| Compound | Symmetry | Functional | Result |
|---|---|---|---|
| tetragonal NdPd2O4 | I4_1/a, tetragonal | r2SCAN meta-GGA | modulus of elasticity in shear 47.0 GPa; elastic modulus (E) 129 GPa; Poisson's coefficient ν 0.37; calculated density 7.96 g/cc; bulk modulus −V(∂P/∂V) 157 GPa; A^U 3.2 |
| triclinic C26H36Cd2N2S6 | P-1, triclinic | r2SCAN+rVV10 | ΔE(VB1–VB2) 0.01 eV |